WC run on cubic SrHfO3 (Pm-3m), at 4 GPa (remark: doubtful) finished: hole eff. mass (directional harmonic avg.) = 1.270 m0
PBE+D3 run on ordered In0.75Ga0.25S (No. 8), on the lattice of In3GaSe4 finished: hole eff. mass (directional harmonic avg.) = 0.294 m0
DFT (PBE) run on titania (No. 166) (remark: doubtful) finished: hole eff. mass (directional harmonic avg.) = 1.326 m0 [experimental value: TiO2 (anatase, I41/amd): hole mass 0.8 m_e (298 K)]
optB88-vdW run on B4N3P (No. 8), +1.5% biaxial strain in the (001) plane finished: hole eff. mass (directional harmonic avg.) = 0.385 m0
GFN1-xTB (tight binding) run on Ge5Si9 (No. 5), +1.6% biaxial strain in the (001) plane (remark: doubtful: the gap is so narrow that the bands may be inverted) finished: hole eff. mass (directional harmonic avg.) = 0.250 m0
DFT-LDA run on nitratine (NaNO3) (R-3c), +1.5% biaxial strain in the (11-20) plane (remark: doubtful) finished: hole eff. mass (directional harmonic avg.) = 6.650 m0
rev-vdW-DF2 run on ScGe2SbTe5 (P3m1) finished: hole eff. mass (directional harmonic avg.) = 0.127 m0
TPSS run on B6PSb5 (P3m1) finished: hole eff. mass (directional harmonic avg.) = 0.215 m0
DFT (PBEsol) run on MgInAlO4 (No. 160), at 4.5 GPa finished: hole eff. mass (directional harmonic avg.) = 2.442 m0
DFT (r2SCAN) run on cesium hexafluoroarsenate (No. 148), on the lattice of RbAsF6 (remark: doubtful) finished: hole eff. mass (directional harmonic avg.) = 9.323 m0
PBE+D3(BJ) run on GeC (P63/mmc) finished: hole eff. mass (directional harmonic avg.) = 0.543 m0
LAK run on bismuth sodium titanate (No. 99) finished: hole eff. mass (directional harmonic avg.) = 0.570 m0